| Formula | Symmetry | System | Method | Remark | Result | expt. |
|---|---|---|---|---|---|---|
| NbAuAl | P63/mmc | - | DFT-r2SCAN | - | average volume per atom 16.7 A^3/atom | - |
| Ru2BaAs2 | - | slab cut parallel to the (101) plane, approximately 8 Å thick, indexed in the ordered unit cell, with Sb on the outermost As sites | DFT-PBEsol | - | electron work function 4.42 eV | - |
| orthorhombic In3Sc2YN6 | Pmmm | As substituting for N (As_N) (next to 4 In and 2 Sc), site fraction 1/24 | DFT-PBEsol | - | ΔE_sub 2.71 eV | - |
| monoclinic germanium carbide | P2/m | neutral Ge monovacancy (V_Ge) (site 2 of 2), 32-atom host supercell, Ge-rich regime | rVV10 | doubtful: the cell, or its vacuum, may be too small for this result | formation energy 2.36 eV | - |
| tetragonal Cr3V5 (110) | P4/mmm | 6.1 Å thick film | r2SCAN+rVV10 | - | density of states within about 0.2 eV of the Fermi energy 1.180 states/eV per atom | - |
| rhombohedral Sn3Pb5SeTe7 | R3m | Sb substituting for Te (Sb_Te) (site 5 of 7), Sb doping level: 4.76% | DFT-HSE06 | - | theoretical maximum gap around the Fermi energy 0.678 eV; theoretical energy gap between occupied and unoccupied states 0.000 eV | - |
| trigonal NbZrTe4 | P-3m1 | neutral Zr monovacancy (V_Zr), 24-atom simulation cell, with respect to the elemental phases | rVV10 | - | formation energy 3.99 eV | - |
| tetragonal MnGe4Se5 (110) | I4 | 12.3 Å thick film | DFT-PBEsol | - | conduction band minimum below the vacuum level 3.85 eV | - |
| tetragonal ZnPt4Fe (110) | P4/mmm | 5.8 Å thick film | DFT-HSE06 | - | electron work function 5.09 eV | - |
| tetragonal SnIr2U2 | P4/mbm | - | BEEF-vdW | - | magnetic moment 0.55 μB per atom | - |
| orthorhombic AlGa4In3As8 | Amm2 | neutral In monovacancy (V_In) (site 2 of 3), 32-atom simulation cell, with respect to the elemental phases | WC | doubtful: it includes the strain energy of another functional's geometry | formation energy 2.78 eV | - |
| orthorhombic lead(II) oxide (010) | P2_12_12_1 | 8.2 Å thick film | r2SCAN+rVV10 | - | theoretical energy band gap 2.31 eV | bulk PbO (phase not stated): band gap = 2.0 eV |
| tetragonal PdSrSb (100) | I4_1md | 4.5 Å thick film | DFT (LDA) | doubtful | density of states within about 0.2 eV of the Fermi energy 0.605 states/eV per atom | - |
| ScSiSe3 | R-3 | sheet, 1 layer | HSE06+D3(BJ) | doubtful: it includes the strain energy of another functional's geometry | heat of formation -1.12 eV per atom | - |
| Ta2Si | I4/mcm | In substituting for Si, 25% In | OFR2 | - | density of states within about 0.4 eV of the Fermi energy 0.579 states/eV per atom | - |
| monoclinic IrTaO4 (100) | C2/m | 5.9 Å thick film | DFT-HSE06 | - | ionization potential (IP) 7.48 eV | - |
| orthorhombic MoNb3CN2 (100) | Immm | 6.5 Å thick film | DFT-HSE06 | - | density of states within about 0.2 eV of the Fermi energy 0.375 states/eV per atom | - |
| tetragonal Ga7N2P5 | I-4m2 | Cd substituting for Ga (Cd_Ga) (site 4 of 4), Cd doping level: 14.3% | RS-DDH | - | theoretical energy gap between occupied and unoccupied states 0.000 eV | - |
| monoclinic ZnCa5O6 (010) | C2/m | 5.0 Å thick film | rigid-ion Morse (force field) | - | surface formation energy 1.46 J m-2 | - |
| tetragonal InAg5Sr (100) | I-4m2 | 7.2 Å thick film | vdW-DF-C09 | - | theoretical energy band gap 0.00 eV | - |
| CoNiCu2 | P-6m2 | (11-20) surface, 6.2 Å film | EAM (force field) | - | surface formation energy 1.90 J m-2 | - |
| MgTi4S8 | R-3m | N substituting for S (3-fold site), 1 in 32 | DFT (LDA) | doubtful: it includes the strain energy of another functional's geometry | ΔE_sub 0.57 eV | - |
| CsCrSe2 | R-3m | - | DFT-PBEsol | without LO-TO splitting | highest-frequency Γ mode without LO–TO splitting 249 cm-1 | - |
| tetragonal Zn4Pt5Zr (110) | P4/mmm | 8.2 Å thick film | vdW-DF3-opt2 | - | electron work function 4.69 eV | - |
| monoclinic Al4Au2Sc3 | C2/m | - | DFT-HSE06 | - | theoretical energy band gap 0.00 eV | - |
| trigonal Mo3Ti3Ge2Si | P31m | - | DFT-r2SCAN | - | density of states within about 0.4 eV of the Fermi energy 0.732 states/eV per atom | - |
| monoclinic Bi3SbTe2 (010) | C2/c | 7.0 Å thick film | vdW-DF-cx | - | density of states within about 0.2 eV of the Fermi energy 0.486 states/eV per atom | - |
| rhombohedral Pt2RbSe3 | R-3m | - | DFT-r2SCAN | - | hole effective mass (harmonic mean over directions) 1.168 m₀ | - |
| Sr8Te3Se3 | C2/m | - | DFT-r2SCAN | - | heat of formation -1.83 eV per atom | - |
| anatase titanium dioxide (110) | - | 5.3 Å thick film | LAK | - | ionization potential (IP) 7.61 eV | TiO2 (anatase, I41/amd): ionisation energy = 7.3 eV (valence band maximum relative to vacuum) |
| bcc iron (110) | - | 11.8 Å thick film | MEAM (force field) | - | surface formation energy 2.35 J m-2 | Fe (bcc, Im-3m): mean surface energy = 2.1 J/m² |
| trigonal AlGa2N2P | P3m1 | neutral N monovacancy (V_N) (next to 3 Al and 1 Ga), 24-atom simulation cell, with respect to the elemental phases | DFT-HSE06 | doubtful: it includes the strain energy of another functional's geometry | formation energy 4.45 eV | - |